With r2SCAN meta-GGA, we obtain for a (110)-oriented slab of Pd4AuCu (ca. 12 Å thick, outermost gold exchanged for silver) a work function of 4.94 eV.
With HSE06 hybrid DFT, we obtain for I substituting for Te in a sheet of Ga2S2Te (1 in 12) a work function of 5.41 eV.
With r2SCAN+SOC, we obtain for hexagonal Ba3RuN3(0001) (P63/m) (d_slab = 8.2 Å) a work function of 2.43 eV.
With HSE12s, we obtain for tetragonal Ni3Fe(110) (P4/mmm) (d_slab = 7.0 Å) (remark: doubtful) a work function of 4.05 eV.
Calculations on Sb substituting for Te (next to 1 Pt and 2 V) in a sheet of PtV2Te6 (1 in 18) with DFT (PBEsol) yield a work function of 4.81 eV.
With r2SCAN meta-GGA, we obtain for tetragonal V3Ag2(110) (I4/mmm) (d_slab = 6.4 Å) a work function of 4.38 eV.
With r2SCAN+rVV10, we obtain for the (010) surface of HfNb2TiO8 (Imm2) (10.1 Å film) (remark: doubtful: a label or description may not fit the structure that was computed) a work function of 4.25 eV.
Calculations on tetragonal VPdAu(110) (I4mm) (d_slab = 5.8 Å) with r2SCAN meta-GGA yield a work function of 4.67 eV.
Experimentally, TaB2 (P6/mmm) has a work function of 4.06 eV (extrapolated to 0 K from linear high-temperature dependence). With HISS, we obtain for the (10-11) surface of AlB2-type TaB2 (P6/mmm) (8.3 Å film) a work function of 4.31 eV.
With HSE06 hybrid DFT, we obtain for orthorhombic Pd8InGa2(001) (Immm) (d_slab = 6.1 Å) a work function of 4.86 eV.
With HSE06 hybrid DFT, we obtain for the (110) surface of Sr3Cu2In4 (C2/m) (8.6 Å film) (remark: doubtful: the cells may differ in a second way, such as a distortion that only some of them made, so their differences needn't come from the stated change) a work function of 3.16 eV.
With HSE06 hybrid DFT, we obtain for a (10-10)-oriented slab of Mg5Cu (thickness ≈ 9 Å, indexed as {11-20} in the underlying hexagonal cell, Zn substituted for the outermost Mg) a work function of 4.03 eV.
Calculations on a (110)-oriented slab of MnCoPtGa (ca. 8 Å thick, outermost cobalt exchanged for iridium) with r2SCAN meta-GGA yield a work function of 4.76 eV.
With PBEsol+SOC, we obtain for the (110) surface of PuSb2 (Cmce) (4.3 Å film) a work function of 4.11 eV.
Calculations on tetragonal YCu2Ga2(100) (P4/nmm) (d_slab = 8.1 Å) with r2SCAN meta-GGA yield a work function of 4.15 eV.
Calculations on tetragonal Fe8Pt(100) (I4/mmm) (d_slab = 4.3 Å) with r2SCAN+SOC yield a work function of 3.78 eV.
With DFT (PBEsol), we obtain for L12 CoPt3(111) (d_slab = 8.8 Å) a work function of 5.49 eV.
Calculations on a (111)-oriented slab of SrTl3 (thickness t ≈ 8 Å) with r2SCAN meta-GGA yield a work function of 3.21 eV.
Calculations on rhombohedral Pt2CuZn(11-20) (R-3m) (d_slab = 6.9 Å) with optB88-vdW yield a work function of 4.89 eV.
Calculations on a (110)-oriented slab of WIr2Al (ca. 10 Å thick, outermost aluminum exchanged for silver) with DFT-LDA yield a work function of 5.11 eV.
Calculations on a (110)-oriented slab of GaGe2Bi (ca. 8 Å thick, outermost bismuth exchanged for antimony) with WC yield a work function of 4.45 eV.
Calculations on tetragonal ThAsS(101) (P4/nmm) (d_slab = 7.2 Å) with r2SCAN+D4 yield a work function of 4.28 eV.
Calculations on monoclinic Ti2TaMo6(010) (C2/m) (d_slab = 19.8 Å) with r2SCAN meta-GGA yield a work function of 4.70 eV.
With r2SCAN meta-GGA, we obtain for tetragonal SrAu5Zn(100) (I-4m2) (d_slab = 7.1 Å) a work function of 4.46 eV.
With DFT (PBEsol), we obtain for a (001) film of La3Ni3Ge2 (about 8 Å thick (on the ordered crystal's own axes)) a work function of 3.47 eV.
Calculations on orthorhombic BaCa2Sn(001) (Cmcm) (d_slab = 9.0 Å) with r2SCAN meta-GGA yield a work function of 2.41 eV.
Calculations on rhombohedral PdNi3(11-20) (R-3m) (d_slab = 5.1 Å) with DFT (PBEsol) yield a work function of 4.71 eV.
Calculations on orthorhombic LaIrZn(001) (Pnma) (d_slab = 12.3 Å) with HSE06 hybrid DFT yield a work function of 2.42 eV.
Calculations on rhombohedral SrTiSb2(11-20) (R-3m) (d_slab = 6.2 Å) with WC yield a work function of 3.25 eV.
With DFT-LDA, we obtain for orthorhombic SrAuIn(010) (Pnma) (d_slab = 7.1 Å) a work function of 2.86 eV.
With AM05, we obtain for trigonal TiVMo2N4(11-20) (P3m1) (d_slab = 5.6 Å) a work function of 3.48 eV.
With HSE12s, we obtain for the (001) surface of Co2Ag2Cu (C2/m) (11.0 Å film) (remark: doubtful) a work function of 4.15 eV.